* Cl at the symmetric Σ9 (221)[11̄0] tilt GB in Cu (fcc), substituting for Cu, 2.61 solute atoms per nm²: r2SCAN meta-GGA shortest Cl–Cu interatomic distance 2.39 Å, QTAIM (Bader) atomic charge of the Cl solute -0.62 e, expansion normal to the boundary relative to the clean boundary 0.24 Å